According to DD-RSH-CAM, the Cr interstitial in baddeleyite-type HfO<sub>2</sub> (remark: a lower state may be missing; less sure for a partly filled d or f shell; this method missed its lab check) has a transition level above valence band (+4/+3) of 0.60 eV, a transition level below conduction band (+4/+3) of 6.18 eV, a transition level above valence band (+3/+2) of 2.62 eV, a transition level below conduction band (+3/+2) of 4.17 eV, a transition level above valence band (+2/+1) of 5.00 eV and a transition level below conduction band (+2/+1) of 1.78 eV.